DFT results

| formula | case | functional | remark | segregation energy from its most stable site in bulk Ru (negative if bound) [eV] |
|---|---|---|---|---|
| interstitial C at the asymmetric 53° grain boundary (12 -10 -2 3)/(-4 -6 10 13) in hcp Ru | site ranked 24 of 123 from the most stable by a learned potential, 0.77 solute atoms per nm² | r²SCAN | not checked against measurements | -0.81 |